compound & space group & system & theory & remark & result \\
\hline
a Si vacancy with added 3 H near the interface of HfSiO4 on Si(001) & - & 3.1 Å into the Si from interface 1, the upper (001) face of Si against HfSiO4 & r2SCAN & one site in one model; includes a wider rearrangement of the stack; the defect moves or rebonds away from this site; not checked against measurements & total binding energy with respect to 3 isolated H atoms (positive = stable), with the charge state held at 0 7.73 eV; total binding energy with respect to 3 isolated H atoms (positive = stable), with the charge state held at -1 8.03 eV; energy to remove 3 H atoms to the free-atom limit, Fermi level at the top of the Si valence band 7.81 eV; energy to remove 3 H atoms to the free-atom limit, Fermi level at the Si midgap 7.73 eV; E_b relative to 3 isolated H atoms (E_b > 0 if bound), E_F at the conduction band minimum of Si 7.76 eV \\
HfO2 & Pca21 & Ti on Hf's site next to a vacancy of O, charge -1, spin 1/2, on the O site with 4 Hf at a mean 2.18 Å, about C1 symmetry, nucleus: O with 1 Ti at 2.09 Å and 3 Hf at 2.15 to 2.27 Å, 2.09 Å from the atom with the most spin & PBEsol on HSE06 geometries & the electron may be partly the host's own; the sign means little, as η is near 1 & C_Q(¹⁷O) 0.99 MHz \\
H-covered Ge(001)-2×1 & - & reaction Cl(g) + H* → HCl(g) (abstraction by a radical) at a surface Ge atom, 2.56 nm² cell & r²SCAN+rVV10 & an electron probably moves on adsorption; other bonds change too; the surface has already gained unpaired spins & ZPE correction to the adsorption energy of the unreacted adsorbed state 0.03 eV \\
wurtzite AlN & P63mc & zirconium-for-aluminum substitution complexed with a native nitrogen interstitial, +1 charge state, slightly distorted from Cs to C1 symmetry & PBEsol at r²SCAN's lattice & the structure changed as it relaxed & N-N bond distance at the defect site 1.356 Å \\
dissociation of Mo(NH3)(PF3)* into Mo(PF3)* and NH3* on Mo/N-terminated β-Mo2N(001) & - & - & harmonic transition-state theory on RPBE//rev-vdW-DF2 & the program warned about an electronic state & log10 k_b (s⁻¹ per site, unit coverages) at 300 °C 8.4 \\
gaseous LaCl2(PMe3) & - & name: dichloro(trimethylphosphine)lanthanum & ωB97M-V//ωB97X-D3(BJ) & not checked against measurements & AIE 4.86 eV \\
amorphous indium gallium zinc oxide with an atomic ratio of In:Ga:Zn = 4:1:1 & - & In atom (neighbours O at 2.14, 2.14, 2.15, 2.19 and 2.22 Å; H at 2.06 Å; nearest metal In at 3.19 Å; 2.06 Å from the defect) at an O vacancy holding one H (charge +1; as H on metal; the missing O was bonded to 3 In; nearest metals In at 2.1 Å, In at 2.2 Å, In at 2.2 Å, In at 3.0 Å and In at 3.5 Å) & r²SCAN ΔSCF & not checked against measurements; a learned potential made the glass; without the cell's charged background, about 0.2 eV higher per unit of positive charge & In 3d core-level binding energy shift relative to the In average in the defect-free film 0.28 eV \\
C2H2 adsorbed on silicon-terminated Mo3Si(110) after deposition of 17.7 at./nm² of silicon & - & supercell area of 1.35 nm² & RPBE//rev-vdW-DF2 & the same calculation in rev-vdW-DF2 missed its lab check on clean surfaces; the search may have missed a lower arrangement of the layer & chemisorption or physisorption energy (negative if bound) -1.89 eV; weakening of adsorption relative to the clean surface (positive if weaker) -0.24 eV \\
wurtzite GaN & P63mc & iron-for-gallium substitution complexed with a zinc-for-gallium substitution, charge 0, spin 2, about C1 symmetry, nucleus: Ga with 4 N at 1.94 to 1.99 Å, 3.19 Å from the atom with the most spin & PBEsol on HSE06 geometries & - & ⁶⁹Ga nuclear quadrupole coupling eQV_zz/h 13.1 MHz; spin density integrated over the atom's Voronoi cell 0.007 electrons \\
bare Al(111) & - & reaction AlMe3 → AlMe2* + Me* (dissociative adsorption), 1.10 nm² cell & transition-state theory on r²SCAN+rVV10 & this method missed its lab check on barriers & log10 of the number of barrier crossings per second per free site from the gas at 1 Torr, 200 °C 4.1; log10 of the number of barrier crossings per second per free site from the gas at 1 Torr, 300 °C 3.5; log10 of the number of barrier crossings per second per free site from the gas at 1 Torr, 400 °C 3.0; log₁₀ of the first-order rate constant for reaction from the adsorbed state, in s⁻¹, at 100 °C 9.2; log₁₀ of the first-order rate constant for reaction from the adsorbed state, in s⁻¹, at 200 °C 10.0; log₁₀ of the first-order rate constant for reaction from the adsorbed state, in s⁻¹, at 300 °C 10.4 \\
the transition state for diffusion of H into the Si-terminated TaSi2(10-12) surface & - & the most weakly bound atom of an adsorbed layer of 9.8 H atoms/nm² (10 per cell), with the others left on the surface, between its most stable site up to 2.15 Å deep and that 2.15 to 4.3 Å deep & rev-vdW-DF2 & the saddle leads to a state with another adatom moved & max. host atom displacement (combined effect of all H in the cell) 0.40 Å; H-induced host strain energy (supercell total for all H atoms) 1.56 eV \\
fluorinated α-Al2O3(0001) (15.3 bridging F nm⁻²) & - & recoil ejection of Al from the surface, primary knock-on atom Al, 2.89 Å deeper than the outermost atom, 6 Al–O bonds to the slab, directed along the normal toward vacuum, 1.37 nm² cell, 0 K & r²SCAN molecular dynamics & not checked against measurements & estimated outward kinetic energy of the ejected AlF3 after a recoil of 16.96 eV 0.71 eV; estimated outward kinetic energy of the ejected AlF3 after a recoil of 18.08 eV 1.63 eV; estimated outward kinetic energy of the ejected AlF3 after a recoil of 23.34 eV 3.35 eV; estimated outward kinetic energy of the ejected AlF3 after a recoil of 25.47 eV 3.49 eV \\
single-layer WS2 & - & one impact of a neutral 5 eV H atom, 0 K slab, normal-incidence trajectory whose line lies 0.49 Å from S at the top and 1.42 Å from W 1.6 Å under the top & r²SCAN molecular dynamics & not checked against measurements; one trajectory, not a mean & number of target bonds broken and not re-formed 0.00 \\
reaction Mo(CH2CHCH2)Cp(CO)2* + O* → Mo(CH2CHCH2)(CO)2* + cyclo[CH(O)CHCHCHCH]* on Mo(110) precovered with 4.6 O per nm² & - & supercell area of 1.75 nm² & rev-vdW-DF2 & the barrier may be too low, as DFT didn't follow the whole path; DFT didn't follow the whole path & d_TS(Mo-C), breaking bond 3.17 Å; length of the forming C-O bond in the transition state 1.45 Å; magnitude of the TS imaginary frequency with the slab atoms held fixed 48 cm⁻¹; net QTAIM charge on the adsorbate in the transition state -3.35 e; zero-point vibrational energy correction to the forward reaction barrier -0.06 eV \\
antiparallel bilayer of GaSe-type AlS in AbbA CbbC stacking & - & anion positions in capital letters, lowest atomic plane first & rev-vdW-DF2 & not checked against measurements & stacking energy relative to AbbA BaaB 1.49 meV per unit cell; interlayer distance between facing atomic planes 3.167 Å; rigid-layer shear (C) mode frequency 20.0 cm⁻¹; rigid-layer compressional mode frequency 39.6 cm⁻¹ \\
adsorbate-free Pt(111) & - & Ge atom (in GeH; bonded to H, and to 3 Pt of the surface) of reacted GeH4 (split into GeH (on Pt) and 3 × H (on Pt)), areal coverage of 0.94 per square nanometer & PBEsol ΔSCF on r²SCAN+rVV10 geometries & its lab check passed, but had no case like this; a 3p hole stands in for the 3d one; other products may be lower & Ge 3d5/2 core-level binding energy (CLBE, Fermi-level reference, aligned to one measured peak) 29.51 eV \\